intermetallic MgY2 (space group I4/mmm) ((100) biaxial strain, ε = +0.75%) was studied in PET-OMat-S (machine-learned potential), where its strain energy per atom equals 0.552 meV per atom and its average in-plane stress (tensile positive) equals 0.392 GPa. Within DFT-HSE06, Zr2Pt2S7Se (space group Cm) (at 4 GPa) is found to have a theoretical smallest direct gap of 1.654 eV. CsCdP3O6 (space group R3) was studied in MACE-MPA-0 (machine-learned potential) (remark: without LO-TO splitting), where its highest optical phonon frequency at Γ equals 1013 cm-1. Within vdW-DF-cx, Nb2MoSe4Te2 (space group P-6m2) (remark: doubtful: it includes the strain energy of another functional's geometry) is found to have a formation energy of -0.65 eV per atom. Within DFT (LDA), intermetallic MnGa2Al6 (space group P-6) (remark: doubtful: it includes the strain energy of another functional's geometry) is found to have a total energy minus that of the P-62m configuration in which 0% of pairs are unlike of 66.03 meV per atom. Within DFT-r2SCAN, Ti3MoAl2 (space group P-3m1) (+0.75% uniaxial strain along [0001]) (remark: doubtful: the average over energy may be far from the value at the Fermi level itself, and can even change the other way) is found to have a density of states within about 0.2 eV of the Fermi energy of 0.402 states/eV per atom. Zn4InGaO7 (zinc indium gallium oxide) (space group P6_3/mmc) was studied in MACE-MPA-0+D3(BJ) (machine-learned potential), where its formation energy equals -1.72 eV per atom. intermetallic LaPdZn (space group Pnma) (under uniaxial strain of +2% in the [001] direction, other dimensions fixed) was studied in DFT-HSE06, where its density of states within about 0.4 eV of the Fermi energy equals 0.506 states/eV per atom, its strain energy per atom equals 2.932 meV per atom and its uniaxial normal stress (compression negative) equals 2.019 GPa.